Simulation summary

Calculations on one N atom captured by the C monovacancy in hexagonal tungsten carbide (WC) (P6̄m2) with PBEsol on rescaled r²SCAN geometries (remark: not checked against measurements) yield a common logarithm of the vacancy content per matrix atom that puts half of the N in N–vacancy complexes at 100 °C of -103.7, a common logarithm of the vacancy content per matrix atom that puts half of the N in N–vacancy complexes at 400 °C of -57.6 and a common logarithm of the vacancy content per matrix atom that puts half of the N in N–vacancy complexes at 800 °C of -36.3.